According to r²SCAN, orthorhombic GeN₂Zn has a G of 104 GPa and a Young's modulus of 262 GPa.
According to r²SCAN, MnFeB3 [Cmcm] has a G of 170 GPa and a Young's modulus of 408 GPa.